Computed values

| compound | space group | case | theory | remark | result |
|---|---|---|---|---|---|
| 4H-silicon carbide | - | C self-interstitial complexed with O in an interstitial position, 4H polytype, charge +1, spin 1/2, about Cs symmetry, nucleus: Si with 4 C at 1.86 to 1.88 Å, 2.76 Å from the atom with the most spin, mean of 2 alike | r²SCAN on HSE06 geometries | - | spin density integrated over the atom's Voronoi cell 0.038 electrons |
| wurtzite AlN with Ca on 8.33% of the cation sites and Ti on 8.33% of the cation sites | - | (0001) film at -1% biaxial strain, one quasi-random Al40Ca4Ti4N48 cell | GGA-PBEsol | not checked against measurements | basal-plane static dielectric constant at fixed strain 9.45; static k value along c at fixed strain 11.92 |
| 5-atom copper cluster on the bare (001) face of β-Mo2N | - | unreacted with the surface | GGA-PBEsol | the same calculation in r2SCAN+rVV10 missed its lab check | energy of the heaped or upright form less the flat-lying form 1.24 eV |
| cubic nickel monoaluminide (NiAl) | Pm-3m | in hydrostatic tension | r²SCAN | - | relative volume change at 0.8% mean linear strain 2.4 %; relative volume change at 2% mean linear strain 6.1 %; relative volume change at 4% mean linear strain 12.5 %; relative volume change at 6% mean linear strain 19.1 %; relative volume change at 8% mean linear strain 26.0 % |
| silicon (Si) | - | substitutional Bi dopant complexed with Cl in an interstitial position, charge 0, atom: Si with 1 Cl at 2.09 Å and 3 Si at 2.31 to 2.34 Å, 2.1 Å from the defect | PBEsol ΔSCF on r²SCAN geometries | such values missed their lab check; one k-point can split like atoms by about 0.3 eV; the frozen core may make Si's shifts 10 to 20% too large | Si 2p binding energy shift with respect to the pristine bulk 0.31 eV |
| a-Al2O3 (7.2 F/nm²) | - | surface F atom (bonded to Al; 1.0 Å above the adsorbate-free surface's top heavy atom) beside intact adsorbed BF3, coverage 0.90 per nm² | PBEsol ΔSCF on r²SCAN+rVV10 geometries | its lab check passed, but had no case like this; one small patch, and a learned potential made the glass; the surface is metastable, as it has a lower form; a bond of the surface opens | binding energy Eb of the fluorine 1s level with respect to the vacuum level of the surface without adsorbates (calibrated to one measured line) 691.20 eV |
| surface reaction SiI3N(C(CH3)(NCH(CH3)2))(CH(CH3)2)(ads) → SiI2N(C(CH3)(NCH(CH3)2))(CH(CH3)2)(ads) + I(ads) on CoSi(100) with Co/Si termination | - | - | harmonic transition-state theory on rev-vdW-DF2 | this method missed its lab check on barriers; only an estimate, as no saddle converged | lg(k_rev/s⁻¹) at 300 °C, site-normalised, unit coverages 3.8; log10 of the fraction of gas-phase collisions with the surface that lead to reaction at 300 °C 0.0 |
| electron-induced heterolytic cleavage IrCl2(NH2) → IrCl(NH2)⁺ + Cl⁻ in the gas phase | - | - | B2GP-PLYP-D3(BJ)//ωB97X-D3(BJ) | not checked against measurements | 0 K thermochemical limit for the reaction 8.52 eV |
| out-diffusion of hydrogen at the (110) face of molybdenum | - | the most weakly bound atom of an adsorbed layer of 14.3 H atoms/nm² (8 per cell), with the others left on the surface, from its most stable site up to 2.15 Å deep to that on the surface | rev-vdW-DF2 | not checked against measurements; the saddle leads to a state with another adatom moved | overall ΔE‡ (no ZPE correction) 0.10 eV |
| Ga–Rb pair (neutral atoms, isolated) | - | lowest electronic state found, relative to the separate atoms | scalar-relativistic MP2 | not checked against measurements | interaction energy at a separation of 1.5 Å 20.32 eV; interaction energy at a separation of 1.6 Å 14.41 eV; interaction energy at a separation of 1.8 Å 7.458 eV; interaction energy at a separation of 2 Å 3.886 eV; interaction energy at a separation of 2.2 Å 1.926 eV; interaction energy at a separation of 2.4 Å 0.838 eV |
| tetragonal molybdenum disilicide (MoSi2) | I4/mmm | (101) surface plane, outer planes as cut: Si/Mo/Si/Si at depths of 0.0/1.0/2.0/3.0 Å, axes: 3.2 × 3.2 × 7.9 Å | optB88-vdW//rev-vdW-DF2 | not checked against measurements | specific surface energy 2.2 J m-2 |
| amorphous mixed oxide of indium, gallium and zinc in the atomic proportions 5:1:6 | - | O atom (of a hydroxyl; neighbours In at 2.13 Å (which has 5 O), In at 2.21 Å (5 O), In at 2.47 Å (6 O); H at 1.006 Å; 1.01 Å from the defect) at an O vacancy holding two H (charge +2; as one H on metal and a hydroxyl; the missing O was bonded to 3 In; nearest metals In at 2.0 Å, In at 2.3 Å, In at 2.6 Å, In at 2.9 Å and In at 3.3 Å) | LAK ΔSCF on r²SCAN geometries | a learned potential made the glass; without the cell's charged background, about 0.2 eV higher per unit of positive charge | O 1s BE shift vs. mean O BE of the defect-free film 1.86 eV |